Computed values

BaSiN2(010)/BaO(100)
functional: r²SCAN+rVV10 with HSE06 band edges
valence offset (film less substrate): 0.911 eV
conduction offset (film less substrate): 1.82 eV

AlAs(110)/RbHoSe2(11-20), coincidence cell 3
functional: r²SCAN+rVV10 with HSE06 band edges
remark: 4f levels left out
valence offset (film less substrate): 0.650 eV
conduction offset (film less substrate): 0.0660 eV

SrH2(100)/Si(110)
functional: r²SCAN+rVV10 with HSE06 band edges
valence offset (film less substrate): -2.00 eV
conduction offset (film less substrate): 1.10 eV

Pm-3m KMgF3(100) on I-4m2 KGa3(112)
functional: r²SCAN+rVV10 with HSE06 band edges
valence offset (film less substrate): -6.65 eV
conduction offset (film less substrate): 2.63 eV

Pca21 Bi2MoO6(110) on F-43m BeTe(100), fit 2
functional: r²SCAN+rVV10 with HSE06 band edges
valence offset (film less substrate): -2.78 eV
conduction offset (film less substrate): -2.12 eV

R3m KNO3(11-20) on R-3c Al2O3(0001)
functional: r²SCAN+rVV10 with HSE06 band edges
valence offset (film less substrate): -0.758 eV
conduction offset (film less substrate): -3.90 eV

GaSe(0001) [P6_3/mmc]/AgGaS2(110)
functional: r²SCAN+rVV10 with HSE06 band edges
valence offset (film less substrate): 1.04 eV
conduction offset (film less substrate): 0.562 eV

Fm-3m PbS(110) on Fddd RuAl2(001)
functional: r²SCAN+rVV10 with HSE06 band edges
valence offset (film less substrate): -0.777 eV
conduction offset (film less substrate): -0.927 eV

P21/c La2SiO5(100) on Cmcm Ca3VN3(100)
functional: r²SCAN+rVV10 with HSE06 band edges
valence offset (film less substrate): -3.91 eV
conduction offset (film less substrate): 0.421 eV

F-43m GaSb(111)A on R-3m Ge4As2Te7(0001)
functional: r²SCAN+rVV10 with HSE06 band edges
valence offset (film less substrate): 0.0748 eV
conduction offset (film less substrate): 0.524 eV

CdCN2(11-20)/AlInN2(100) [wurtzite (11-20)]
functional: r²SCAN+rVV10 with HSE06 band edges
valence offset (film less substrate): -0.789 eV
conduction offset (film less substrate): 0.293 eV

LaFeO3(100)/ZnSe(110)
functional: r²SCAN+rVV10 with HSE06 band edges
valence offset (film less substrate): -1.81 eV
conduction offset (film less substrate): -0.491 eV

SrHfO3(001)/Ge(110), coincidence cell 2
functional: r²SCAN+rVV10 with HSE06 band edges
valence offset (film less substrate): -4.38 eV
conduction offset (film less substrate): 0.694 eV
experimental value: the interface of SrHfO3 with Ge: valence band offset = 3.27 eV (Ge's edge is the higher)

NaI(100)/SrTiO3(100)
functional: r²SCAN+rVV10 with HSE06 band edges
valence offset (film less substrate): 1.74 eV
conduction offset (film less substrate): 2.88 eV

Im-3 IrAs3(100) on Fm-3m SrS(100)
functional: r²SCAN+rVV10 with HSE06 band edges
valence offset (film less substrate): 1.61 eV
conduction offset (film less substrate): -1.08 eV

Se(10-10)/cubic CdSe(111)A
functional: r²SCAN+rVV10 with HSE06 band edges
valence offset (film less substrate): 0.534 eV
conduction offset (film less substrate): 0.719 eV

RbNdSe2(10-14)/tetragonal BaTiO3(100)
functional: r²SCAN+rVV10 with HSE06 band edges
remark: 4f levels left out
valence offset (film less substrate): 2.32 eV
conduction offset (film less substrate): 1.55 eV

Sr3P2O8(0001)/rhombohedral LaAlO3(0001)
functional: r²SCAN+rVV10 with HSE06 band edges
valence offset (film less substrate): 0.392 eV
conduction offset (film less substrate): 2.68 eV

MoO3(100)/PbI2(0001) [4H polytype]
functional: r²SCAN+rVV10 with HSE06 band edges
valence offset (film less substrate): -2.79 eV
conduction offset (film less substrate): -1.79 eV

BP(110)/cubic La2O3(110)
functional: r²SCAN+rVV10 with HSE06 band edges
valence offset (film less substrate): 0.964 eV
conduction offset (film less substrate): -2.00 eV

F-43m BN(110) on Pnma Ba3GeO(010)
functional: r²SCAN+rVV10 with HSE06 band edges
valence offset (film less substrate): -3.98 eV
conduction offset (film less substrate): 1.23 eV

Cu2CdSiTe4(110)/Al4CO4(010)
functional: r²SCAN+rVV10 with HSE06 band edges
valence offset (film less substrate): 2.95 eV
conduction offset (film less substrate): -1.12 eV

ZnO(10-10)/AlGaN2(010) [wurtzite (10-10)]
functional: r²SCAN+rVV10 with HSE06 band edges
valence offset (film less substrate): -0.410 eV
conduction offset (film less substrate): -2.28 eV

ZnIn2Se4(001)/Ba3As2O8(01-15)
functional: r²SCAN+rVV10 with HSE06 band edges
valence offset (film less substrate): 2.96 eV
conduction offset (film less substrate): -1.49 eV